First-principles data

Hf₀.₉₃La₀.₀₇O₁.₀₈₇N₀.₅₈₅ glass by r²SCAN with HSE06's shift (remark: a learned potential made the glass) => calculated optical band gap E_g from the Tauc plot 3.52 eV, n at 633 nm 2.369
ZrO₂–HfO₂ glass (94 mol% ZrO₂, 6 mol% HfO₂) by r²SCAN with HSE06's shift (remark: a learned potential made the glass) => calculated optical band gap E_g from the Tauc plot 5.00 eV, n at 633 nm 2.207
Ge₂₅As₃₁Se₄₄ glass by r²SCAN with HSE06's shift (remark: a learned potential made the glass; this method failed a lab check: Tauc gap, between like materials) => calculated optical band gap E_g from the Tauc plot 1.22 eV
amorphous Ta86Y14 oxide by r²SCAN with HSE06's shift (remark: a learned potential made the glass) => calculated optical band gap E_g from the Tauc plot 4.64 eV, n at 633 nm 2.111
amorphous Ge29Sb11S60 by r²SCAN with HSE06's shift (remark: a learned potential made the glass; this method failed a lab check: Tauc gap, between like materials) => calculated optical band gap E_g from the Tauc plot 1.89 eV
Si₀.₈Al₀.₂O₀.₇₉₇N₀.₇₃₅ glass by r²SCAN with HSE06's shift (remark: a learned potential made the glass) => calculated optical band gap E_g from the Tauc plot 4.91 eV, n at 633 nm 1.790
Si₀.₉Ba₀.₁O₀.₆₇₁N₀.₈₂ glass by r²SCAN with HSE06's shift (remark: a learned potential made the glass) => calculated optical band gap E_g from the Tauc plot 4.92 eV, n at 633 nm 1.815
amorphous Hf67Zr33 oxynitride with 23% N by r²SCAN with HSE06's shift (remark: a learned potential made the glass) => calculated optical band gap E_g from the Tauc plot 3.68 eV, n at 633 nm 2.330
Al₀.₆₂Si₀.₃₈O₀.₇₉₃N₀.₅₉₈ glass by r²SCAN with HSE06's shift (remark: a learned potential made the glass) => calculated optical band gap E_g from the Tauc plot 5.03 eV, n at 633 nm 1.801
(Al₂O₃)₀.₃₇₉(TiO₂)₀.₆₂₁ glass by r²SCAN with HSE06's shift (remark: a learned potential made the glass) => calculated optical band gap E_g from the Tauc plot 4.20 eV, n at 633 nm 2.061
(ZrO₂)₀.₇₅(Y₂O₃)₀.₂₅ glass by r²SCAN with HSE06's shift (remark: a learned potential made the glass) => calculated optical band gap E_g from the Tauc plot 5.17 eV, n at 633 nm 2.107
(HfO₂)₀.₅₇(SiO₂)₀.₃₅(SrO)₀.₀₈ glass by r²SCAN with HSE06's shift (remark: a learned potential made the glass) => calculated optical band gap E_g from the Tauc plot 5.70 eV, n at 633 nm 1.866
Ge₁₉Te₁₇S₆₄ glass by r²SCAN with HSE06's shift (remark: a learned potential made the glass; this method failed a lab check: Tauc gap, between like materials) => calculated optical band gap E_g from the Tauc plot 1.48 eV
amorphous Si54Ca20Sr16B10 oxynitride with 28% N by r²SCAN with HSE06's shift (remark: a learned potential made the glass) => calculated optical band gap E_g from the Tauc plot 5.46 eV, n at 633 nm 1.720
In₁₇Sb₂₆Te₃₀Se₂₇ glass by r²SCAN with HSE06's shift (remark: a learned potential made the glass; this method failed a lab check: Tauc gap, between like materials) => calculated optical band gap E_g from the Tauc plot 0.918 eV
(La₂O₃)₀.₄₂₉(SiO₂)₀.₄₇₁(HfO₂)₀.₁ glass by r²SCAN with HSE06's shift (remark: a learned potential made the glass) => calculated optical band gap E_g from the Tauc plot 5.75 eV, n at 633 nm 1.901